{"compound": "ZrNi intermetallic", "system": "slab cut parallel to the (010) plane, with a thickness of about 15 Å", "method": "GGA-PBE", "density of states within about 0.2 eV of the Fermi energy [states/eV per atom]": 0.870}
{"compound": "LiF (lithium fluoride)", "system": "neutral F vacancy (VF), 54 atoms/cell", "method": "r²SCAN", "average outward breathing displacement of the defect's nearest neighbours [Å]": 0.036, "max. displacement of host atoms [Å]": 0.036}
{"compound": "NbMo3S7Se", "space_group": "P3m1", "system": "neutral Mo vacancy (site 1 of 3), 36-atom cell, from the pure elements", "method": "rev-vdW-DF2", "remark": "doubtful: it includes the strain energy of another functional's geometry", "E_f [eV]": 5.31}
{"compound": "HfS3 (hafnium sulfide)", "space_group": "P21/m, No. 11", "method": "r²SCAN", "remark": "doubtful: it includes the strain energy of another functional's geometry", "formation enthalpy [eV atom⁻¹]": -1.39}
{"compound": "Cd3Zn3S5Te", "space_group": "P3m1, No. 156", "system": "neutral Zn antisite on the Cd site (ZnCd) (site 3 of 3), 36 atoms/cell", "method": "optB88-vdW", "calculated electronic gap between occupied and empty levels [eV]": 0.050}
{"compound": "Na2ZnHfO4 (sodium zinc hafnium oxide)", "space_group": "C2/m, No. 12", "method": "GGA-PBEsol", "atomic volume [A^3/atom]": 11.5}
{"compound": "HPbOBr", "space_group": "Pnma, No. 62", "method": "PET-OMat-S (machine-learned potential)", "atomic volume [A^3/atom]": 20.0}
{"compound": "ZrWTe8 (zirconium tungsten telluride)", "space_group": "P422, No. 89", "system": "(110) face, 13.7-Å-thick slab", "method": "GGA-PBE", "work function Φ [eV]": 3.97}
{"compound": "GeMg2Se3(11-20) slab", "space_group": "P-3m1, No. 164", "system": "3.9-Å-thick slab", "method": "GGA-PBEsol", "surface energy γ [J/m^2]": 0.42}
{"compound": "rutile HfO2(001) slab", "space_group": "P42/mnm, No. 136", "system": "9.6-Å-thick slab", "method": "rVV10", "electron affinity (EA) [eV]": 2.46, "observed": "HfO2 (phase not stated): electron affinity 2.7 eV"}
{"compound": "alpha-CuV2O6(100) slab", "system": "10.0-Å-thick slab", "method": "DFT-LDA", "work function Φ [eV]": 6.48}
{"compound": "Ga2Te2S", "space_group": "Cc", "system": "neutral Ga vacancy (next to 1 S and 3 Te), 40-atom cell", "method": "HSE", "remark": "doubtful", "net spin magnetization integrated over the cell [Bohr magnetons]": 1}
{"compound": "hcp Cu(0001) slab", "system": "6.2-Å-thick slab", "method": "r²SCAN", "remark": "doubtful", "density of states within about 0.2 eV of the Fermi energy [states/eV per atom]": 0.343}
{"compound": "PtNi2", "space_group": "I4/mmm", "system": "(110) surface, 5.6 Å film", "method": "GGA-PBEsol", "density of states within about 0.2 eV of the Fermi energy [states/eV per atom]": 1.720, "spin polarization near the Fermi level [%]": -56.38, "maximum local spin moment [Bohr magnetons]": 0.778}
{"compound": "LaYO2I2", "space_group": "Imma", "system": "sheet, 2 layers", "method": "PBE+D3(BJ)", "E_vac − E_VBM [eV]": 6.34}
{"compound": "beta-Ge3N4", "space_group": "P63/m", "system": "(0001) surface, 6.2 Å film", "method": "GGA-PBEsol", "calculated electronic band gap [eV]": 1.16}